First-principles data

Task: estimate the HSE06 on r²SCAN+rVV10 geometries result for the 180° domain wall on the (101̄0) plane in wurtzite Zn₀.₈₃₃Ca₀.₁₆₇O (zigzag IDB*, single disorder realization, 216 sites) (remark: not checked against measurements; the path didn't fully converge).
Answer: mean domain-wall motion barrier (rigid planar wall, one step) 203 mJ/m²

Task: estimate the r²SCAN on r²SCAN+rVV10 geometries result for the 180-degree domain wall lying in the (100) plane of tetragonal PbTi₀.₅₈₃Zr₀.₄₁₇O₃ (1 random config., N_sites = 180) (remark: not checked against measurements; the path didn't fully converge).
Answer: mean domain-wall motion barrier (rigid planar wall, one step) 46 mJ/m²